Be2Hf in P6/mmm, hexagonal was studied in r2SCAN + spin-orbit coupling (remark: not checked against measurements; the lattice has imaginary phonons at 295 K in one or more functionals), where its resistivity–mean free path product for transport along a, constant-λ approximation equals 10.7 ×10⁻¹⁶ Ω m², its (ρ₀λ)_c, constant mean free path equals 7.00 ×10⁻¹⁶ Ω m² and its direction-averaged ρ₀λ product (constant mean free path approximation) equals 9.09 ×10⁻¹⁶ Ω m².
CrB-type YGe (structure optimized with r2SCAN, axes chosen so that b > a > c) was studied in r2SCAN, where its resistivity–mean free path product for transport along a, constant-λ approximation equals 70.9 ×10⁻¹⁶ Ω m², its ρ₀λ product along b (constant mean free path approximation) equals 34.4 ×10⁻¹⁶ Ω m², its (ρ₀λ)_c, constant mean free path equals 8.34 ×10⁻¹⁶ Ω m² and its ρ×λ figure of merit (constant mean free path, from the isotropic average of the conductivity tensor) equals 18.4 ×10⁻¹⁶ Ω m².
Within RPBE, Ag3Pt in Pm-3m, cubic (remark: not checked against measurements) is found to have a ρλ at constant λ of 11.2 ×10⁻¹⁶ Ω m².
Within r2SCAN + spin-orbit coupling, Al2CoY in Cmcm, orthorhombic (r2SCAN-relaxed structure, a < c < b) is found to have a resistivity–mean free path product for transport along a, constant-λ approximation of 10.6 ×10⁻¹⁶ Ω m², a ρ₀λ product along b (constant mean free path approximation) of 19.7 ×10⁻¹⁶ Ω m², a (ρ₀λ)_c, constant mean free path of 13.6 ×10⁻¹⁶ Ω m² and a ρ×λ figure of merit (constant mean free path, from the isotropic average of the conductivity tensor) of 13.7 ×10⁻¹⁶ Ω m².
Within HSE06, L10 CdPd (crystal structure from r2SCAN) is found to have a resistivity–mean free path product for transport along a, constant-λ approximation of 14.7 ×10⁻¹⁶ Ω m², a (ρ₀λ)_c, constant mean free path of 8.56 ×10⁻¹⁶ Ω m² and a ρ×λ figure of merit (constant mean free path, from the isotropic average of the conductivity tensor) of 11.9 ×10⁻¹⁶ Ω m².
Within PBEsol, In4NiCa in Cmcm, orthorhombic (r2SCAN-relaxed structure, a < c < b) is found to have a resistivity–mean free path product for transport along a, constant-λ approximation of 12.4 ×10⁻¹⁶ Ω m², a ρ₀λ product along b (constant mean free path approximation) of 20.5 ×10⁻¹⁶ Ω m², a (ρ₀λ)_c, constant mean free path of 16.4 ×10⁻¹⁶ Ω m² and a ρ×λ figure of merit (constant mean free path, from the isotropic average of the conductivity tensor) of 15.7 ×10⁻¹⁶ Ω m².
rock-salt ScS in Fm-3m (r2SCAN structure) was studied in LAK, where its ρλ at constant λ equals 8.62 ×10⁻¹⁶ Ω m².
Within LAK, Sn3Mg5K2 in I4/mmm, tetragonal (crystal structure from r2SCAN) is found to have a resistivity–mean free path product for transport along a, constant-λ approximation of 35.9 ×10⁻¹⁶ Ω m², a (ρ₀λ)_c, constant mean free path of 701 ×10⁻¹⁶ Ω m² and a ρ×λ figure of merit (constant mean free path, from the isotropic average of the conductivity tensor) of 52.5 ×10⁻¹⁶ Ω m².
Within r2SCAN, Hg2Sr in Imma, orthorhombic (r²SCAN geometry, a < b < c setting) is found to have a resistivity–mean free path product for transport along a, constant-λ approximation of 18.5 ×10⁻¹⁶ Ω m², a ρ₀λ product along b (constant mean free path approximation) of 17.4 ×10⁻¹⁶ Ω m², a (ρ₀λ)_c, constant mean free path of 19.5 ×10⁻¹⁶ Ω m² and a ρ×λ figure of merit (constant mean free path, from the isotropic average of the conductivity tensor) of 18.4 ×10⁻¹⁶ Ω m².
Within LAK, CsCl-type YTl in Pm-3m (r2SCAN structure) is found to have a ρλ at constant λ of 20.2 ×10⁻¹⁶ Ω m².
Within PBEsol, PtBaP in P213, cubic (crystal structure from r2SCAN) is found to have a ρλ at constant λ of 52.6 ×10⁻¹⁶ Ω m².
Within r2SCAN, perovskite PdLaO3 (structure optimized with r2SCAN, axes chosen so that b > a > c) is found to have a resistivity–mean free path product for transport along a, constant-λ approximation of 13.7 ×10⁻¹⁶ Ω m², a ρ₀λ product along b (constant mean free path approximation) of 45.5 ×10⁻¹⁶ Ω m², a (ρ₀λ)_c, constant mean free path of 15.3 ×10⁻¹⁶ Ω m² and a ρ×λ figure of merit (constant mean free path, from the isotropic average of the conductivity tensor) of 18.7 ×10⁻¹⁶ Ω m².
Within HSE06, RhMg2 in I4/mmm, tetragonal (remark: not checked against measurements) is found to have a resistivity–mean free path product for transport along a, constant-λ approximation of 15.0 ×10⁻¹⁶ Ω m², a (ρ₀λ)_c, constant mean free path of 10.5 ×10⁻¹⁶ Ω m² and a direction-averaged ρ₀λ product (constant mean free path approximation) of 13.1 ×10⁻¹⁶ Ω m².
Within r2SCAN, B2 RuTi (crystal structure from r2SCAN) is found to have a ρλ at constant λ of 16.5 ×10⁻¹⁶ Ω m².
L12 Ir3Zr in Pm-3m, cubic was studied in TASK (remark: not checked against measurements), where its ρλ at constant λ equals 8.31 ×10⁻¹⁶ Ω m².
Within r2SCAN, Ru2CaGe2 in I4/mmm, tetragonal (crystal structure from r2SCAN) is found to have a resistivity–mean free path product for transport along a, constant-λ approximation of 19.6 ×10⁻¹⁶ Ω m², a (ρ₀λ)_c, constant mean free path of 40.7 ×10⁻¹⁶ Ω m² and a ρ×λ figure of merit (constant mean free path, from the isotropic average of the conductivity tensor) of 23.7 ×10⁻¹⁶ Ω m².
Pt2CuIn in P4/mmm (r2SCAN structure) was studied in PBEsol, where its resistivity–mean free path product for transport along a, constant-λ approximation equals 19.1 ×10⁻¹⁶ Ω m², its (ρ₀λ)_c, constant mean free path equals 11.8 ×10⁻¹⁶ Ω m² and its ρ×λ figure of merit (constant mean free path, from the isotropic average of the conductivity tensor) equals 15.8 ×10⁻¹⁶ Ω m².
tetragonal tungsten disilicide in I4/mmm, tetragonal (crystal structure from r2SCAN) was studied in PBEsol, where its resistivity–mean free path product for transport along a, constant-λ approximation equals 52.8 ×10⁻¹⁶ Ω m², its (ρ₀λ)_c, constant mean free path equals 40.3 ×10⁻¹⁶ Ω m² and its ρ×λ figure of merit (constant mean free path, from the isotropic average of the conductivity tensor) equals 47.9 ×10⁻¹⁶ Ω m².
RhSc3C4 in Immm, orthorhombic (r²SCAN geometry, a < b < c setting) was studied in PBEsol (remark: the lattice has imaginary phonons at 295 K in one or more functionals), where its resistivity–mean free path product for transport along a, constant-λ approximation equals 13.1 ×10⁻¹⁶ Ω m², its ρ₀λ product along b (constant mean free path approximation) equals 11.3 ×10⁻¹⁶ Ω m², its (ρ₀λ)_c, constant mean free path equals 79.6 ×10⁻¹⁶ Ω m² and its ρ×λ figure of merit (constant mean free path, from the isotropic average of the conductivity tensor) equals 16.9 ×10⁻¹⁶ Ω m².
Pt3Al in Pm-3m (r2SCAN structure) was studied in LAK (remark: the lattice has imaginary phonons at 295 K in one or more functionals), where its ρλ at constant λ equals 10.1 ×10⁻¹⁶ Ω m².
VHfSi in P4/nmm, tetragonal (crystal structure from r2SCAN) was studied in r2SCAN + spin-orbit coupling, where its resistivity–mean free path product for transport along a, constant-λ approximation equals 13.7 ×10⁻¹⁶ Ω m², its (ρ₀λ)_c, constant mean free path equals 30.4 ×10⁻¹⁶ Ω m² and its ρ×λ figure of merit (constant mean free path, from the isotropic average of the conductivity tensor) equals 16.7 ×10⁻¹⁶ Ω m².
Ca2AgSi3 in Fmmm (r2SCAN structure, axes a < b < c) was studied in r2SCAN + spin-orbit coupling, where its resistivity–mean free path product for transport along a, constant-λ approximation equals 46.7 ×10⁻¹⁶ Ω m², its ρ₀λ product along b (constant mean free path approximation) equals 102 ×10⁻¹⁶ Ω m², its (ρ₀λ)_c, constant mean free path equals 72.7 ×10⁻¹⁶ Ω m² and its ρ×λ figure of merit (constant mean free path, from the isotropic average of the conductivity tensor) equals 66.8 ×10⁻¹⁶ Ω m².
Within HSE06, Zr5CSb3 in P63/mcm, hexagonal (crystal structure from r2SCAN) is found to have a resistivity–mean free path product for transport along a, constant-λ approximation of 35.7 ×10⁻¹⁶ Ω m², a (ρ₀λ)_c, constant mean free path of 19.0 ×10⁻¹⁶ Ω m² and a ρ×λ figure of merit (constant mean free path, from the isotropic average of the conductivity tensor) of 27.6 ×10⁻¹⁶ Ω m².
GaSrGe in P63/mmc, hexagonal (crystal structure from r2SCAN) was studied in r2SCAN + spin-orbit coupling, where its resistivity–mean free path product for transport along a, constant-λ approximation equals 35.4 ×10⁻¹⁶ Ω m², its (ρ₀λ)_c, constant mean free path equals 21.0 ×10⁻¹⁶ Ω m² and its ρ×λ figure of merit (constant mean free path, from the isotropic average of the conductivity tensor) equals 28.8 ×10⁻¹⁶ Ω m².
NiLuB4 in Pbam, orthorhombic (structure optimized with r2SCAN, axes chosen so that b > a > c) was studied in r2SCAN + spin-orbit coupling, where its resistivity–mean free path product for transport along a, constant-λ approximation equals 19.8 ×10⁻¹⁶ Ω m², its ρ₀λ product along b (constant mean free path approximation) equals 33.0 ×10⁻¹⁶ Ω m², its (ρ₀λ)_c, constant mean free path equals 10.7 ×10⁻¹⁶ Ω m² and its ρ×λ figure of merit (constant mean free path, from the isotropic average of the conductivity tensor) equals 17.2 ×10⁻¹⁶ Ω m².
Within r2SCAN + spin-orbit coupling, OsTiP in P-62m, hexagonal (crystal structure from r2SCAN) is found to have a resistivity–mean free path product for transport along a, constant-λ approximation of 32.3 ×10⁻¹⁶ Ω m², a (ρ₀λ)_c, constant mean free path of 9.22 ×10⁻¹⁶ Ω m² and a ρ×λ figure of merit (constant mean free path, from the isotropic average of the conductivity tensor) of 17.6 ×10⁻¹⁶ Ω m².
Within LAK, ScAg4 in I4/m (r2SCAN structure) is found to have a resistivity–mean free path product for transport along a, constant-λ approximation of 16.6 ×10⁻¹⁶ Ω m², a (ρ₀λ)_c, constant mean free path of 15.7 ×10⁻¹⁶ Ω m² and a ρ×λ figure of merit (constant mean free path, from the isotropic average of the conductivity tensor) of 16.3 ×10⁻¹⁶ Ω m².
Within PBEsol, CaHg3 in P63/mmc (r2SCAN structure) is found to have a resistivity–mean free path product for transport along a, constant-λ approximation of 13.2 ×10⁻¹⁶ Ω m², a (ρ₀λ)_c, constant mean free path of 11.4 ×10⁻¹⁶ Ω m² and a ρ×λ figure of merit (constant mean free path, from the isotropic average of the conductivity tensor) of 12.5 ×10⁻¹⁶ Ω m².
Within PBEsol, Ti3O in P-31c, trigonal (crystal structure from r2SCAN) is found to have a resistivity–mean free path product for transport along a, constant-λ approximation of 50.7 ×10⁻¹⁶ Ω m², a (ρ₀λ)_c, constant mean free path of 19.3 ×10⁻¹⁶ Ω m² and a ρ×λ figure of merit (constant mean free path, from the isotropic average of the conductivity tensor) of 32.9 ×10⁻¹⁶ Ω m².
alpha′-InAg3 was studied in RPBE (remark: not checked against measurements), where its ρλ at constant λ equals 9.50 ×10⁻¹⁶ Ω m².
Al2SrH2 in P-3m1, trigonal (crystal structure from r2SCAN) was studied in r2SCAN + spin-orbit coupling, where its resistivity–mean free path product for transport along a, constant-λ approximation equals 123 ×10⁻¹⁶ Ω m², its (ρ₀λ)_c, constant mean free path equals 166 ×10⁻¹⁶ Ω m² and its ρ×λ figure of merit (constant mean free path, from the isotropic average of the conductivity tensor) equals 135 ×10⁻¹⁶ Ω m².
Co2YB2 in I4/mmm, tetragonal was studied in LAK (remark: not checked against measurements), where its resistivity–mean free path product for transport along a, constant-λ approximation equals 17.6 ×10⁻¹⁶ Ω m², its (ρ₀λ)_c, constant mean free path equals 10.2 ×10⁻¹⁶ Ω m² and its direction-averaged ρ₀λ product (constant mean free path approximation) equals 14.2 ×10⁻¹⁶ Ω m².